At the PET-OMAD-S (machine-learned potential) level, the (11-20) facet of Sn₃SeTe₂ (P-3m1) (thickness t = 4.5 Å) shows a surface energy γ of 0.25 J/m2.
According to r2SCAN+SOC, a neutral missing Hf atom in Hf₂CN (P-3m1) (36 atoms per supercell, pure elements as reference) (remark: doubtful: it includes the strain energy of another functional's geometry) has an energy of formation of 6.06 eV.
At the HSE06 hybrid DFT level, a neutral In antisite on the Sb site in indium antimonide (InSb) (P3m1) (36-atom host supercell) (remark: doubtful) shows a net magnetic moment of the simulation cell (spin only) of 0.000 Bohr magnetons.
At the PBE+D3(BJ) level, the (0001) facet of α-quartz GeO₂ (thickness t = 7.5 Å) shows a CBM depth below vacuum of 5.02 eV.
According to revPBE, the (100) facet of HInO₂ (Pmn2₁) (thickness t = 9.9 Å) has an ionization energy of 6.27 eV.
At the PET-MAD-S 1.6 (machine-learned potential) level, a neutral Se antisite on the Pd site (next to 6 Te) in Pd₂Te₂SeS (P3m1) (36 atoms per supercell, pure elements as reference) (remark: doubtful: it includes the strain energy of another functional's geometry) shows an energy of formation of 1.58 eV.
At the HSE06 hybrid DFT level, Sr2ZrRuO6 (I4/m) shows a largest on-site spin moment of 1.578 Bohr magnetons.
According to r2SCAN meta-GGA, the (10-10) facet of wurtzite ZnO (thickness t = 5.6 Å) has a surface energy γ of 1.04 J/m2.
According to LAK, a substitutional P impurity at the B site in lutetium osmium boride (LuOs₃B₂) (P6/mmm) (1 out of 12) has a density of electronic states g(E) within roughly 0.4 eV on either side of the Fermi level of 0.524 states/eV per atom.
At the DFT (PBEsol) level, ordered Cd₀.₅Hg₀.₅S (Pca2₁) shows a V/N of 25.2 A^3/atom.
According to DFT-LDA, the (11-20) facet of potassium platinum carbide (K₂PtC₂) (P-3m1) (thickness t = 7.6 Å) (remark: doubtful: it includes the strain energy of another functional's geometry) has a surface energy γ of 0.53 J/m2.
At the PBE+D3(BJ) level, a sheet of Ga2TeSe (Cm) (1 layer) shows a cleavage energy Ecl of 0.31 J/m2.
According to DFT (PBEsol), a neutral missing Ti atom in ordered Zr₀.₅Ti₀.₅Si (P2₁/m) (32 atoms per supercell, pure elements as reference) has an energy of formation of 3.55 eV.
According to PBE+D3(BJ), Hf2TiSe4Te2 (P3m1) (remark: doubtful) has a density of electronic states g(E) within roughly 0.4 eV on either side of the Fermi level of 0.270 states/eV per atom.
At the r2SCAN meta-GGA level, a neutral missing Sc atom in scandium aluminum gallium nitride (Sc₃Al₂GaN₆) (R3) (24-atom host supercell) shows a mean outward NN displacement Δr around the defect of 0.021 Å and a largest displacement magnitude among host-lattice atoms of 0.161 Å.
At the DFT (PBE) level, the (110) surface of FeCo2Si (Fm-3m) (3.9 Å film) shows a net magnetic moment μ of 1.25 μ_B/atom.
At the vdW-DF-C09 level, a 2D slab of InSbSe₃ (C2/m) (thickness 1 layer) shows a calculated band gap of 0.00 eV. In the lab, bulk InSbSe3 (α, orthorhombic) shows a band gap of 1.1 eV.
At the r2SCAN+rVV10 level, the (100) surface of VTaO4 (I-4m2) (3.9 Å film) shows a largest on-site spin moment of 1.759 Bohr magnetons.
According to rev-vdW-DF2, a neutral Te-on-Sn antisite in SnWS2TeSe (P3m1) (24-atom cell) has a density of electronic states g(E) within roughly 0.4 eV on either side of the Fermi level of 0.195 states/eV per atom.
According to DFT (PBEsol), the (100) surface of La2Rh2Cd (P4/mbm) (7.6 Å film) has a density of electronic states g(E) within roughly 0.2 eV on either side of the Fermi level of 0.611 states/eV per atom.
According to revPBE, a 2D slab of ordered Mo₀.₂₅W₀.₇₅S₂ has a CBM depth below vacuum of 3.82 eV.
At the DFT (PBE) level, the (010) facet of ordered Ge₀.₅Si₀.₅O₂ (Cc) (thickness t = 4.4 Å) shows an ionization energy of 8.33 eV.
According to LDA+U, a substitutional P impurity at the Se site (site 3 of 3) in titanium tin selenide (TiSn₂Se₆) (P-3m1) (1 out of 24) (remark: doubtful: it relaxed to a cell whose proportions differ from the given one's by over 8%) has a net magnetic moment of the simulation cell (spin only) of 0.555 Bohr magnetons and a largest on-site spin moment of 0.051 Bohr magnetons.
According to revPBE, the (10-10) facet of hcp Pd (P6₃/mmc) (thickness t = 9.6 Å) has a density of electronic states g(E) within roughly 0.2 eV on either side of the Fermi level of 1.817 states/eV per atom.